{"formula": "InScS₂", "sg": "R-3m", "xc": "r2SCAN", "calculated E_gap [eV]": 0.63}
{"formula": "Be₂KBO₃F₂", "sg": "R32", "case": "under biaxial strain of -1.5% in the (10-10) plane", "xc": "r2SCAN", "strain energy per atom [meV atom⁻¹]": 2.277, "mean in-plane stress σ∥ (positive = tensile) [GPa]": -2.131}
{"formula": "argutite (GeO₂)", "case": "+1.5% shear deformation between [001] and [110]", "xc": "vdW-DF-C09", "lowest ω_opt(Γ) (< 0 if imaginary) [cm⁻¹]": 93.43}
{"formula": "Si₅Sn", "sg": "I-4m2", "xc": "GFN1-xTB (tight binding)", "remark": "without LO-TO splitting", "highest optical phonon frequency at Γ [cm⁻¹]": 454}
{"formula": "NbRb₃O₄", "sg": "Imm2", "xc": "r2SCAN", "remark": "doubtful", "direction-averaged hole mass mh (harmonic mean) [m_e]": 4.016}
{"formula": "VFe4AlSi2", "sg": "R-3m", "xc": "SevenNet-l3i5 (machine-learned potential)", "C44 [GPa]": 60.88, "Poisson's ratio (Voigt–Reuss–Hill average)": 0.386, "longitudinal wave velocity of the polycrystalline aggregate [km s⁻¹]": 7.516, "polycrystalline transverse sound velocity [km s⁻¹]": 3.241, "θD from elastic constants [K]": 488.5}
{"formula": "Cr3N2", "sg": "R-3m", "case": "-2.4% uniaxial strain along [1-100], other dimensions held", "xc": "r2SCAN", "mean nearest-neighbor separation [angstrom]": 1.951, "shortest N–neighbor distance in the first coordination shell [angstrom]": 1.939, "d_max from N to its first coordination shell [angstrom]": 2.014}
{"formula": "AlGa₂Sb₃", "sg": "C222", "xc": "PBEsol+D3", "calculated E_gap [eV]": 0.44}
{"formula": "Al₃Ga₄P₃Sb₄", "sg": "R3m", "xc": "r2SCAN", "formation energy from the elements [eV/atom]": -0.31}
{"formula": "β-Si₃N₄", "case": "uniaxial [0001] strain of +2%", "xc": "HSE06", "calculated min. direct gap [eV]": 5.699, "lab value": "unstrained Si3N4 (c (cubic), Fd-3m): band gap = 4.8 eV"}
{"formula": "Pd₂VHf₂", "sg": "I4/mmm", "xc": "r2SCAN", "remark": "doubtful: the cell and its end members may not have kept one structure", "alloy formation enthalpy from the I4/mmm parent compounds V₃Pd₂ and Hf₃Pd₂ [meV atom⁻¹]": -138.3}
{"formula": "InZnIrZr", "sg": "F-43m", "xc": "AM05", "density of states within about 0.2 eV of the Fermi energy [states/eV per atom]": 0.220, "average vF [10⁵ m/s]": 2.686}
{"formula": "SnLu₄C₂P", "sg": "P-6m2", "xc": "PET-OMat-S (machine-learned potential)", "incompressibility [GPa]": 86}
{"formula": "VAu3", "sg": "I4/mmm", "xc": "PBEsol+DMFT", "remark": "not the ground state", "max. long-lived d moment (PM state) [Bohr magnetons]": 3.048, "max. d-shell μ_inst [Bohr magnetons]": 3.281}
{"formula": "WZrS₄", "sg": "P-6m2", "xc": "rVV10", "density of states within about 0.2 eV of the Fermi energy [states/eV per atom]": 0.336, "Hill shear modulus [GPa]": 26.29, "Young's modulus (Voigt–Reuss–Hill average) [GPa]": 67.39, "Poisson's ratio (Voigt–Reuss–Hill average)": 0.282}
{"formula": "Cu₄PtRh", "sg": "P4/mmm", "xc": "PBEsol", "incompressibility [GPa]": 203}